Computed values

r2SCAN gives K4Li2Na2SeTe3 in #42 a density ρ of 2.996 g cm⁻³, a mean NN distance of 3.091 Å, an a of 9.773 Å, a lattice parameter b of 9.776 Å, a lattice parameter c of 15.73 Å and an average distance from Te to its 4 nearest neighbors of 3.003 Å.
r2SCAN gives Al4N3P in #8 a density ρ of 2.982 g cm⁻³, a mean NN distance of 1.958 Å, an a of 12.07 Å, a lattice parameter b of 3.292 Å, a lattice parameter c of 5.705 Å and a β (conventional cell) of 117.3 °.
r2SCAN gives ZrTa2Ge2Si4 in C222 a density ρ of 8.423 g cm⁻³, a mean NN distance of 2.596 Å, an a of 4.915 Å, a lattice parameter b of 8.466 Å, a lattice parameter c of 6.734 Å and a ⟨dNN⟩ (Zr site, 10-fold coordination) of 2.779 Å.
HSE06 predicts that the V-Mn-Al compound VMnAl2 in #216 (-3% uniaxial strain along [110]) has a density ρ of 5.318 g cm⁻³, a mean NN distance of 2.473 Å, a smallest first-neighbour distance of vanadium of 2.422 Å, a distance from V to its farthest first-shell neighbor of 2.644 Å and an avg. transverse strain εT of 1.515 %.
r2SCAN gives PbF2 in P42/mnm a density ρ of 6.647 g cm⁻³, a mean NN distance of 2.439 Å, an a of 5.573 Å, a lattice parameter c of 3.945 Å and a minimum nearest-neighbour distance for Pb of 2.439 Å. In the lab, PbF2 (phase not stated) shows a density of 8.37 g/cm³ (given as specific gravity).
r2SCAN predicts that ZrNb2CN2 in I4/mmm has a density ρ of 7.673 g cm⁻³, a mean NN distance of 2.202 Å, an a of 3.194 Å, a lattice parameter c of 13.45 Å and a ⟨dNN⟩ (Zr site, 6-fold coordination) of 2.272 Å.
r2SCAN predicts that Al2PNbO8 in Cmmm has a density ρ of 4.641 g cm⁻³, a mean NN distance of 1.797 Å, an a of 6.118 Å, a lattice parameter b of 6.220 Å, a lattice parameter c of 5.751 Å and a ⟨dNN⟩ (Nb site, 6-fold coordination) of 1.972 Å.
PBEsol predicts that AsPt5Si in #123 has a density ρ of 16.59 g cm⁻³, a mean NN distance of 2.600 Å, an a of 3.894 Å, a lattice parameter c of 7.119 Å and an average distance from the Pt site to its first coordination shell of 2.712 Å.
r2SCAN gives AsGa3N2 in #156 a density ρ of 5.870 g cm⁻³, a mean NN distance of 2.026 Å, an a of 3.433 Å, a lattice parameter c of 8.647 Å and an average distance from the Ga site to its first coordination shell of 2.033 Å.
r2SCAN predicts that the Co-Ag-Zn compound CoAg3Zn4 in #123 has a density ρ of 9.233 g cm⁻³, a mean NN distance of 2.648 Å, an a of 2.878 Å and a ⟨dNN⟩ (Co site, 12-fold coordination) of 2.596 Å.
r2SCAN gives Au2TiAl in P4/mmm a density ρ of 11.81 g cm⁻³, a mean NN distance of 2.757 Å, an a of 3.050 Å, a lattice parameter c of 7.081 Å and a ⟨dNN⟩ (Ti site, 14-fold coordination) of 3.013 Å.
PBEsol predicts that tantalum titanium aluminum nitride (Ta2TiAlN2) in #129 has a density ρ of 10.51 g cm⁻³, a mean NN distance of 2.207 Å, an a of 3.040 Å, a lattice parameter c of 15.89 Å and an average distance from the Ti site to its first coordination shell of 2.269 Å.
HSE06 gives gold indium selenide (AuInSe2) in #166 a density ρ of 7.043 g cm⁻³, a mean NN distance of 2.493 Å, an a of 4.089 Å, a lattice parameter c of 22.95 Å and a ⟨dNN⟩ (In site, 6-fold coordination) of 2.754 Å.
r2SCAN predicts that CoNiGa2Ge2 in P-4m2 has a density ρ of 7.818 g cm⁻³, a mean NN distance of 2.460 Å, an average distance from Co to its 12 nearest neighbors of 2.584 Å and an average distance from Ni to its 12 nearest neighbors of 2.584 Å.
r2SCAN predicts that La3S2Se in #164 has a density ρ of 5.849 g cm⁻³, a mean NN distance of 2.959 Å, an a of 4.215 Å, a lattice parameter c of 10.33 Å and a ⟨dNN⟩ (La site, 6-fold coordination) of 2.982 Å.
r2SCAN gives Ti3Nb3Al2C4 in P3m1 a density ρ of 5.594 g cm⁻³, a mean NN distance of 2.267 Å, an a of 3.092 Å, a lattice parameter c of 18.79 Å and a ⟨dNN⟩ (Nb site, 3-fold coordination) of 2.156 Å.
r2SCAN gives the Ta-Ag-Ga compound Ta2AgGa5 in #123 a density ρ of 10.48 g cm⁻³, a mean NN distance of 2.729 Å, an a of 3.859 Å, a lattice parameter c of 8.708 Å and a ⟨dNN⟩ (Ga site, 12-fold coordination) of 2.856 Å.
r2SCAN predicts that Br6GeNa2Pb in #146 (at 3 GPa) has a density ρ of 4.720 g cm⁻³, a mean NN distance of 2.780 Å and a ⟨dNN⟩ (Na site, 6-fold coordination) of 2.841 Å.
r2SCAN gives CaMgInZn2 in F222 a density ρ of 4.672 g cm⁻³, a mean NN distance of 2.739 Å, an average distance from Mg to its 8 nearest neighbors of 2.912 Å and an average distance from In to its 8 nearest neighbors of 2.912 Å.
r2SCAN predicts that ordered BaTe0.2Se0.8 in #71 has a density ρ of 4.916 g cm⁻³, a mean NN distance of 3.325 Å, an a of 4.751 Å, a lattice parameter b of 6.749 Å, a lattice parameter c of 23.81 Å and a ⟨dNN⟩ (Te site, 6-fold coordination) of 3.442 Å.
HSE06 gives rubidium potassium platinum fluoride (RbKPtF6) in #149 a density ρ of 3.822 g cm⁻³, a mean NN distance of 2.120 Å, an a of 6.260 Å and a ⟨dNN⟩ (K site, 6-fold coordination) of 2.619 Å.
HSE06 predicts that Cl2O4PbSb2Sr in #38 has a density ρ of 5.873 g cm⁻³, a mean NN distance of 2.382 Å, an a of 5.437 Å, a lattice parameter b of 5.638 Å, a lattice parameter c of 12.42 Å and a ⟨dNN⟩ (Pb site, 4-fold coordination) of 2.492 Å.
r2SCAN predicts that YNi3Mn2 in P6/mmm has a density ρ of 6.999 g cm⁻³, a mean NN distance of 2.533 Å, an a of 5.138 Å, a lattice parameter c of 3.891 Å and a ⟨dNN⟩ (Mn site, 6-fold coordination) of 2.446 Å.
r2SCAN gives Heusler Co2GaTi (+3% biaxial strain in the (001) plane) a density ρ of 7.801 g cm⁻³, a mean NN distance of 2.536 Å, a smallest first-neighbour distance of cobalt of 2.536 Å, a distance from Co to its farthest first-shell neighbor of 2.536 Å and a strain component in the direction normal to (001) of -2.752 %.